We ran the study of a defect (r2SCAN+rVV10, against HSE06's band edges) on interstitial H in PrTaO4 [P21/c] and found that its ΔHf of the defect at EF = E_VBM + Eg/2 in its most favorable growth limit is 0.09 eV.

When Li_i in CuGa3As2Te2 [P-4m2] is calculated with the study of a defect (r2SCAN+rVV10, against HSE06's band edges), the ΔHf of the defect at EF = E_VBM + Eg/2 in its most favorable growth limit is 0.89 eV and the midgap interstitial formation energy E_form relative to the elemental phase is -0.69 eV.